Calculated properties

crystal	system	theory	remark	pre-reaction adsorption energy (negative = energetically favorable) [eV]	ΔE from infinitely separated reactants to infinitely separated products [eV]	energy of the separated products relative to the separated reactants for the best site identified [eV]	energy of the adsorbed products relative to the separated reactants, prior to desorption [eV]	gaseous product desorption energy [eV]
a-SiO$_{2}$ slab with a surface OH concentration of 4.1 per nm²	reaction O-H* + SiH3(NsBu2) → O-SiH3* + HNsBu2 (first ligand exchange; NsBu2 = di-sec-butylamido), cell area 1.45 nm²	r²SCAN+rVV10	not checked against measurements; one patch of a glass that a learned potential made	-1.08	-0.71	-0.82	-1.39	0.68